Computed values

Q: What does HSE06 on r2SCAN+rVV10 geometries give for polar orthorhombic (Pca21) ZrO₂ with Co on 6.25% of the cation sites and compensating vacancies on 3.12% of the O sites (zero stress, single Zr₃₀Co₂O₆₂ SQS, lowest-energy unconstrained switching path found, 32 f.u. reversed) (remark: not checked against measurements; its saddle is one of uniform reversal)?
A: The ferroelectric switching barrier is 20.4 meV per formula unit.

Q: What does B3LYP-D4/C-PCM with no outer waters give for the monoanion [Cu(C₂H₂O₂S)(H₂O)₂]⁻ in water solution (distorted T-shaped, singlet, ligand bound by 1 thiol S; ligand, in any protonation state: thioglycolate)?
A: The bond length from Cu to the ligand's thiol S is 2.179 Å, the r_min(Cu–O_water) is 2.034 angstrom and the longest Cu–OH2 bond length is 2.286 angstrom.

Q: What does r2SCAN + T-matrix and Boltzmann transport give for the Ge_Al defect in corundum (aluminium oxide) (q = -3, Ge displaced from the lattice site, without electron-phonon scattering, isotropic average) (remark: this method missed its lab check on dopants that give free carriers; the defect's scattering is probably a little low; may not be converged in the phonon mesh)?
A: The concentration of defects at which the phonon thermal conductivity at 300 K falls by 10% is 9.5e+18 per cm³ and the concentration of defects at which the phonon thermal conductivity at 300 K falls by 50% is 1.5e+20 per cm³.

Q: What does PBE0-D3(BJ) give for the gas-phase reaction ScCp3 + NH3 → ScCp2(NH2) + CpH (remark: not checked against measurements; the saddle lies below the separated products; the barrier from the reactants' complex may be much higher)?
A: The enthalpy of activation at 298 K (one step, relative to separated reactants) is 16.0 kJ/mol and the single-step activation entropy from isolated reactants at T = 298 K, p = 1 bar is -142 J/(mol K).

Task: estimate the r2SCAN+rVV10 result for O-deficient, Pb-doped monoclinic HfO₂ (P21/c), 9.38% of cation sites holding Pb and 4.69% of O sites empty for charge neutrality (stress-free, Hf₂₉Pb₃O₆₁ SQS supercell, one configuration).
Answer: mean Born charge of lead 3.31 e, mean Born charge of hafnium 5.16 e and mean Born charge of oxygen -2.62 e

Task: estimate the rev-vdW-DF2 result for an ordered monolayer of the phosphonic acid C10H6F17O3P (R-PO(OH)2 → RPO3H* + H*, R = 1H,1H,2H,2H-perfluorodecyl, H* on a surface anion) on clean anatase TiO₂(101) surface (grafting density 2.58 molecules/nm², 1 per simulation cell) (remark: not checked against measurements).
Answer: ΔE_rxn per molecule (vs uncoated surface + gas, negative if favourable) -2.84 eV and areal reaction energy ΔE/A (uncoated surface and gas as reference, ΔE < 0 favorable) -7.3 eV/nm²

Q: What does ωB97M-V//ωB97X-D3(BJ) give for the gas-phase dissociation Cu(hfac)⁻ → Cu + hfac⁻ (hfac: hexafluoroacetylacetonato) (remark: not checked against measurements)?
A: The 0 K dissociation energy is 1.27 eV.

Task: estimate the ωB97M-V//ωB97X-D3(BJ) result for HfHCl₂⁻(g) → HfCl₂⁻(g) + H(g) (remark: not checked against measurements).
Answer: 0 K dissociation energy 2.71 eV

Q: What does LAK on r2SCAN geometries give for an O atom (bonded to 3 In; 3.72 Å from the defect) at interstitial H (charge -1; as a hydroxyl; nearest metals Zn at 2.4 Å, Zn at 2.4 Å, Ga at 2.5 Å, In at 2.9 Å and Ga at 2.9 Å) in amorphous InGaZnO4 of low density (5.53 g/cm³) (remark: such values missed their lab check; a learned potential made the glass; metals trap two of the electrons, and in HSE06 such forms are almost never as stable as charge +1; includes a lasting rearrangement of the glass)?
A: The ¹⁷O quadrupole coupling constant (C_Q) is 3.09 MHz.

Task: estimate the r2SCAN+rVV10//rev-vdW-DF2 result for the breakup of surface-bound SiCl₃I into surface-bound SiCl₃ and I fragments on (021)-oriented, Si-terminated C49 TiSi₂ (crystal axes chosen so that a < c < b) (remark: the same calculation in rev-vdW-DF2 missed its lab check).
Answer: activation energy from the adsorbed reactant 0.25 eV and ETS − E(gas-phase reactant) -0.19 eV

Task: estimate the RPBE//rev-vdW-DF2 result for the bond scission of adsorbed OC(O)C(O)O that gives OC(O)CO* and O* on copper (111).
Answer: activation energy from the adsorbed reactant 1.31 eV

Q: What does r2SCAN with semicore states give for the 96 O atoms in amorphous multicomponent oxide with In, Ga and Zn cations in a mole ratio of 4:2:3 (undefected host, quenched structure no. 4) (remark: such values missed their lab check; a learned potential made the glass)?
A: The average magnitude of the ¹⁷O quadrupole coupling constant C_Q over all O atoms is 3.32 MHz, the magnitude of the ¹⁷O quadrupole coupling constant C_Q averaged over the 35 atoms with 3 metal nearest neighbors is 4.67 MHz and the magnitude of the ¹⁷O quadrupole coupling constant C_Q averaged over the 59 atoms with 4 metal nearest neighbors is 2.46 MHz.

Task: estimate the RPBE//rev-vdW-DF2 result for the reaction Al(N(CH3)2)(C2H5)* → Al(N(CH3)2)* + C2H5* on Al-terminated Al3Ti(110) (remark: this method puts whole depositions too far uphill).
Answer: ΔE_rxn (species adsorbed separately) 0.83 eV

Q: What does r2SCAN give for an O atom (bonded to 1 In and 3 Zn; to 1 In and 4 Zn without the defect; 3.40 Å from the defect) at interstitial H (charge +1; as a hydroxyl; nearest metals Zn at 2.3 Å, Zn at 2.3 Å, Zn at 2.5 Å, Zn at 2.5 Å and In at 2.6 Å) in amorphous oxide of In and Zn in the atomic ratio 1:3 (remark: such values missed their lab check; a learned potential made the glass)?
A: The ¹⁷O quadrupole coupling constant (C_Q) is -2.28 MHz and the EFG asymmetry parameter η is 0.86.

Q: What does B2GP-PLYP-D3(BJ)//ωB97X-D3(BJ) give for the gas-phase DEA channel GaBr₃(CO) + e⁻ → GaBr₂(CO)⁻ (as loosely bound fragments) + Br (remark: not checked against measurements)?
A: The minimum energy thermochemically required for the reaction at 0 K is 0.60 eV.

Q: What does r2SCAN give for a Ga atom (bonded to 4 O; 2.51 Å from the defect) at interstitial H (charge -1; as H on metal; nearest metals Ga at 1.6 Å, Ga at 2.5 Å, Ga at 2.5 Å, In at 2.9 Å and Ga at 3.2 Å) in amorphous In-Ga oxide (In:Ga = 1:1) (remark: such values missed their lab check; a learned potential made the glass; usually not the lowest form at this charge)?
A: The ⁷¹Ga quadrupole coupling C_Q (eQV_zz/h) is -23.4 MHz and the EFG asymmetry parameter η is 0.78.

Q: What does rev-vdW-DF2 on r2SCAN+rVV10 geometries give for one In atom on free-standing monolayer 1T-TiS2 with two S vacancies, one in each face and as close as they can be (remark: not checked against measurements; the empty opening is metastable; assumes that the spin changes freely)?
A: The barrier to cross the sheet from its landing position is 1.79 eV.

Q: What does r2SCAN+rVV10//PBE0-D3(BJ) give for the gas-phase reaction Zr(CH3)2Cp2 → Zr(CH2)Cp2 + CH4 (remark: not checked against measurements)?
A: The molar enthalpy of reaction at 298 K is 150.2 kJ/mol.

Q: What does rev-vdW-DF2//r2SCAN+rVV10 give for the reaction Hf(NEtMe)4 → C12H31HfN4* + H* (by C-H scission, on the surface's metal atoms; Hf(NEtMe)4 = tetrakis(ethylmethylamido)hafnium) on W(110) with a (2×1) array of threefold-coordinated O adatoms at a coverage of 0.5 ML (1.13 nm² of surface per supercell) (remark: not checked against measurements)?
A: The ΔE, separated reactants → adsorbed products, annealed surface is -2.44 eV.

Q: What does transition-state theory on HSE06-D3(BJ)//r2SCAN+rVV10 give for the reaction O-H* + Mo(NMe2)4 → O-Mo(NMe2)3* + HNMe2 (Mo(NMe2)4 = tetrakis(dimethylamido)molybdenum) on amorphous MoO3 with 4.1 OH per nm² (a model of molybdenum's native oxide) (1.46 nm² cell, gas at 10 Pa) (remark: r2SCAN+rVV10 missed its lab check on sticking probabilities; a higher saddle may lie on the way; a structure isn't fully relaxed; an unconfirmed saddle; its electronic state is in doubt; one patch of a glass that a learned potential made)?
A: The common logarithm of the net per-site reaction rate in s⁻¹ at 150 °C, competition from other reactions ignored is -0.2, the common logarithm of the net per-site reaction rate in s⁻¹ at 250 °C, competition from other reactions ignored is 2.1, the common logarithm of the net per-site reaction rate in s⁻¹ at 350 °C, competition from other reactions ignored is 3.5 and the common logarithm of the net per-site reaction rate in s⁻¹ at 450 °C, competition from other reactions ignored is 4.0.

Q: What does r2SCAN+rVV10 give for one Ni atom on free-standing pristine graphene sheet under 2% biaxial tension (where the atom settles on the sheet)?
A: The net atomic charge of Ni from Bader analysis is 0.50 e, the local magnetic moment on the Ni atom from Hirshfeld partitioning is 0.00 Bohr magnetons, the net spin moment is 0 Bohr magnetons and the shortest Ni-C distance is 2.08 angstrom.

Task: estimate the HISS result for O interstitial in amorphous In-Ga-O (In:Ga = 2:1) (site with a peroxide configuration at q = 0, O–Ga and O–In bonds of 1.88 and 2.39 Å on one O and 1.90 and 2.23 Å on the other, respectively, EF at the CBM, referenced to ½O₂) (remark: a learned potential made the glass; not checked against measurements, and a related check on crystals missed; one site in one model).
Answer: defect formation energy, q = 0 0.79 eV and defect formation energy, q = -2 -1.69 eV

Task: estimate the r2SCAN ΔSCF result for a hydroxyl's O at an O vacancy holding two H (charge +2) in amorphous multicomponent oxide with In, Ga and Zn cations in a mole ratio of 3:1:1 (remark: a learned potential made the glass).
Answer: 1σ scatter in ΔEB(O 1s) over 4 sites 0.64 eV

Task: estimate the LAK on r2SCAN geometries result for an O atom (bonded to 2 In and 1 Ga; 3.46 Å from the defect) at an O vacancy (charge 0; the missing O was bonded to 2 In and 1 Ga; nearest metals In at 1.7 Å, In at 2.3 Å, Ga at 2.4 Å, Ga at 3.1 Å and Zn at 3.5 Å) in amorphous multicomponent oxide with In, Ga and Zn cations in a mole ratio of 3:1:2 (remark: such values missed their lab check; a learned potential made the glass; it may ionize in a larger cell).
Answer: ¹⁷O quadrupole coupling constant (C_Q) 5.93 MHz